Computed values

[GFN1-xTB (tight binding)] CSi5N8 (R-3m): effective mass of electrons = 0.52 m_0
[PBE] GaAlAs2 (P3m1), (0001)-plane biaxial strain: +4.5%: volume = 25.4 Å3/atom
[MACE-MPA-0 (machine-learned potential)] ζ′-Ag2Ga, pressure: 1.5 GPa: volume = 17.0 Å3/atom
[PBEsol] NaGaSe2, free-standing 2D crystal (remark: doubtful): E_vac − EF = 5.42 eV
[LDA] SrPbTiSnO6 (Pmm2), (001)-plane biaxial strain: -1.5% (remark: doubtful): effective mass of electrons = 1.44 m_0
[PET-OMat-S (machine-learned potential)] HfNbV2O8 (P2): volume = 12.9 Å3/atom
[PBEsol] Sn2Ge2P2IBr, free-standing 2D crystal (remark: doubtful): EA = 4.34 eV
[PBEsol] KLiVF6 (F-43m): volume = 13.3 Å3/atom
[PBE+U] SmGdSe3 (Pnma): E_form = -2.15 eV per atom
[r2SCAN] θ-CuGa2: lowest optical phonon frequency at Γ (imaginary shown as negative) = 75.97 cm^-1
[PET-OMat-S (machine-learned potential)] Ti5C2N3 (I4/mmm), uniaxial [001] strain of +1.5%: ΔE vs. the undeformed cell = 2.997 meV/atom, σ_uniaxial (tensile > 0) = 6.307 GPa
[PBEsol] Hf2ZrS3Se3, free-standing 2D crystal, uniaxially strained by +2% along a shortest lattice vector, transverse dimensions unchanged (remark: doubtful): effective mass of electrons = 0.40 m_0